Simulation summary

According to r2SCAN+rVV10, one Ag adatom on free-standing monolayer 1H-MoS2 with one Mo replaced by Re (adsorption configuration, supercell of 81 atoms excluding the adatom) has a HOMO level, with the atom-side vacuum level as zero of -4.40 eV and a lowest unoccupied level relative to vacuum on the atom side of -4.19 eV.
According to detailed balance with unit sticking on r2SCAN+rVV10//rev-vdW-DF2, CO adsorbed on Si-terminated MnP-type RhSi(011) (axes b < a < c) (remark: the same calculation in rev-vdW-DF2 missed its lab check on binding energies) has a log10(kd/s⁻¹) for desorption at 200 °C of 2.7, a log10(kd/s⁻¹) for desorption at 300 °C of 5.0 and a log10(kd/s⁻¹) for desorption at 400 °C of 6.5.
According to PBE0-D3(BJ)//ωB97X-D3(BJ), the gas-phase dissociative ionization e⁻ + AlCl3(PMe3) → AlCl3⁺ + PMe3 + 2 e⁻ (remark: not checked against measurements) has a thermodynamic threshold (T = 0 K) of 12.90 eV.
At the ωB97M-V//r2SCAN+rVV10 level, the reaction aniline → NHPh* + H* (by N-H scission) on a-HfO2 with 6.7 F/nm² (lateral cell area: 1.19 nm²) (remark: not checked against measurements; one patch of a glass that a learned potential made; the slab has a lower form) shows an energy of the adsorbed products relative to the separated reactants of -0.42 eV.